Calculated properties

Crystal & System & Method & Remark & Quadrupole coupling C_Q of ⁶⁷Zn [MHz] \\
\hline
InGaZnO4 (amorphous, low density, 5.53 g/cm³) & Zn atom (bonded to 4 O; 2.56 Å from the defect) at interstitial H (charge +1; as a hydroxyl; nearest metals Ga at 2.3 Å, Zn at 2.6 Å, Zn at 2.7 Å, Ga at 2.9 Å and In at 3.1 Å) & LAK on r²SCAN geometries & such values missed their lab check; a learned potential made the glass & 27.6 \\